Calculated properties

Cr3Ir (Pm-3n)
functional: r2SCAN
mass per unit volume: 11.03 g cm⁻³
signed distance to the hull of all other phases (positive above): 89 meV per atom
cohesive energy per atom: 4.43 eV atom⁻¹
total density of states (TDOS) at E$_{F}$: 0.94 per eV per atom

Ga$_{7}$Te$_{10}$ (R32)
functional: r2SCAN
mass per unit volume: 5.28 g cm⁻³
signed distance to the hull of all other phases (positive above): -3 meV per atom
cohesive energy per atom: 2.92 eV atom⁻¹